formula; symmetry; system; functional; remark; result
reaction Ru(C6H6)* + O* → Ru(cyclo[CCHCHCHCHCH])* + OH* on Ru(10-11); -; -; harmonic transition-state theory on r²SCAN+rVV10//rev-vdW-DF2; the same calculation in rev-vdW-DF2 missed its lab check on barriers; "log10 k_fwd (s⁻¹ per site, unit coverages) at 200 °C -3.4; log10 k_fwd (s⁻¹ per site, unit coverages) at 300 °C -0.3; log10 k_fwd (s⁻¹ per site, unit coverages) at 400 °C 1.8; lg(k_rev/s⁻¹) at 300 °C, site-normalised, unit coverages 1.9"
NiAl; Pm-3m; dissolved Hf, rich limits set by the pure elements or spontaneous vacancies, ignoring other compounds; RPBE on r²SCAN geometries; "the same calculation in r2SCAN missed its lab check; this route is in doubt"; "Q (V_Ni mechanism, equilibrium, Ni-rich, from the most stable site) 6.22 eV; equilibrium activation energy Q for diffusion via Al vacancies in the Ni-rich limit, measured from its lowest-energy site 2.28 eV; equilibrium activation energy Q for diffusion via Ni vacancies in the Al-rich limit, measured from its lowest-energy site 3.10 eV; Q (V_Al mechanism, equilibrium, Al-rich, from the most stable site) 3.32 eV"
amorphous form of In2O3; -; "In atom (neighbours O at 2.11, 2.15, 2.17, 2.21 and 2.25 Å; H at 1.93 Å; nearest metal In at 3.23 Å; 1.93 Å from the defect) at an O vacancy holding two H (charge +2; as one H on metal and a hydroxyl; the missing O was bonded to 4 In; nearest metals In at 1.9 Å, In at 2.2 Å, In at 2.3 Å, In at 2.5 Å and In at 3.7 Å)"; r2SCAN meta-GGA; "such values missed their lab check, which had only other elements; a learned potential made the glass"; "¹¹⁵In NMR quadrupolar coupling parameter C_Q 85 MHz; quadrupolar asymmetry 0.77"
low-density a-InGaZnO4 model with ρ = 4.75 g·cm⁻³; -; "O atom (neighbours Ga at 1.81 Å (which has 4 O), In at 2.12 Å (6 O), In at 2.15 Å (6 O); 1.58 Å from the defect) at an O vacancy (charge +2; the missing O was bonded to 3 In and 1 Ga; nearest metals In at 2.0 Å, Ga at 2.2 Å, In at 2.4 Å, In at 2.8 Å and Zn at 3.5 Å)"; LAK on r²SCAN geometries; "such values missed their lab check; a learned potential made the glass"; "¹⁷O quadrupole coupling constant (C_Q) 4.84 MHz; quadrupolar asymmetry 0.28"
a-Si3N4 with 4.3 NH2/nm² and 4.3 NH/nm²; -; methanesulfonic acid adsorbed, 1.16 nm² supercell, gas pressure 10 Pa; transition-state theory on r²SCAN+rVV10; "not checked against measurements; one patch of a glass that a learned potential made; the slab has a lower form"; lg θ_eq for molecular adsorption at 250 °C, with no reactions considered -3.0
bare Si(100), with buckled dimers (p(2×2)); -; recoil ejection of Si from the surface, kick 50° from the outward normal at a random open azimuth to the Si atom, which has 3 Si-Si bonds to the surface and is outermost, 1.18 nm² cell at 0 K, one trajectory after a recoil of 14.27 eV; r²SCAN molecular dynamics; -; increase in potential energy at t = 100.7 fs 6.66 eV
substrate-free MoS2 monolayer with sulfur vacancies on 1/16 of its top-face S sites and adsorbed SiH2I2; -; molecular adsorbate, areal density 0.72 nm⁻²; ωB97M-V//r²SCAN+rVV10; not checked against measurements; adsorption energy E_ads (negative = exothermic) -0.66 eV
amorphous SiO2 surface bearing 4.1 OH groups per nm²; -; "bis(ethylcyclopentadienyl)ruthenium adsorbed on a full inhibitor layer of methanesulfonic acid (bound by MeSO3H + OH* → CH3SO3* + H2O; 3.4 per nm²), A = 1.45 nm² per cell"; transition-state theory on ωB97M-V//r²SCAN+rVV10; "not checked against measurements; one patch of a glass that a learned potential made; the slab has a lower form; with estimated vibrations"; "activation energy for molecular desorption from the Arrhenius equation at 250 °C 0.76 eV; log10(k_des/s⁻¹) for molecular desorption at 150 °C 9.2; log10(k_des/s⁻¹) for molecular desorption at 250 °C 10.9; log10(k_des/s⁻¹) for molecular desorption at 350 °C 12.1"
surface-fluorinated α-Al2O3(0001), 15.3 F nm⁻²; -; reaction Al(en)* + 3 F* → Al vacancy + AlF3(en)(g) (en = ethylenediamine) at a top Al atom (originally bonded to 3 O and 3 F), surface area of 1.37 nm² per cell; HSE06-D3(BJ)//r²SCAN+rVV10; not checked against measurements; energy to desorb the etch product 3.03 eV
gas-phase reaction Ir(EtCp)(cod) + H2 → IrH(cod) + EtCpH; -; cod: 1,5-cyclooctadiene; ωB97M(2)//PBE0-D3(BJ); not checked against measurements; ΔH(298 K) of reaction 272.8 kJ/mol
magnesium–krypton neutral-atom pair in isolation; -; lowest-lying state found, central collision (b = 0), energy in the centre-of-mass frame; scalar-relativistic Hartree-Fock; not checked against measurements; "closest-approach distance at 1000 eV 0.4833 Å; closest-approach distance at 3000 eV 0.3156 Å"
the gas-phase reaction SiCl3(CH2CH2CH3) + Si(NH2)3 → SiCl2(CH2CH2CH3) + SiCl(NH2)3; -; "second reactant: a molecular model of a K centre, which is a threefold Si with an unpaired electron; surface modeled: silicon nitride"; ωB97M-V//ωB97X-D3(BJ); -; "Eckart transmission coefficient for the highest-energy transition state at 100 °C 1; Eckart transmission coefficient for the highest-energy transition state at 200 °C 1; Eckart transmission coefficient for the highest-energy transition state at 300 °C 1; Eckart transmission coefficient for the highest-energy transition state at 400 °C 1"